Within LDA (VWN), TaBS (R-3m) is found to have a DOS near EF (about ±0.2 eV) of 0.171 states/eV per atom.
Ca2Pd3Ag (R-3m) was studied in MACE-MPA-0 (machine-learned potential), where its average volume per atom equals 20.1 A^3/atom.
Within r2SCAN, LaZr2Ni (P4/mmm) is found to have a DOS near EF (about ±0.2 eV) of 1.209 states/eV per atom, an average Fermi velocity of 2.626 10⁵ m/s, a free-carrier plasma energy averaged over all directions of 3.960 eV, a Drude plasma frequency for light polarized in the basal plane of 3.884 eV, a Drude plasma frequency for light polarized along c of 4.108 eV and a (ρλ)_avg over directions of 12.97 10⁻¹⁶ Ω m².
Within PBEsol, Cd3Mg3S4Te2 (P3m1) is found to have a ΘD (elastic) of 216.8 K.